Simulation summary

Q: What does HSE give for tungsten incorporated on the hafnium sublattice in ferroelectric orthorhombic HfO2 (charge -1, spin 3/2, about C1 symmetry, nucleus: O with 2 Hf at 2.09 to 2.11 Å and 1 W at 2.13 Å, 2.13 Å from the atom with the most spin) (remark: the electron may be partly the host's own)?
A: The ¹⁷O Fermi contact term is 1.80 MHz, the ¹⁷O anisotropic hfi parameter (A∥ − a)/2 is 1.57 MHz, the e²qQ/h for ¹⁷O is 2.23 MHz, the asymmetry of the EFG tensor is 0.87, the Voronoi spin population of the atom is 0.091 electrons and the s-orbital spin population in the atom's PAW sphere is -0.001 electrons.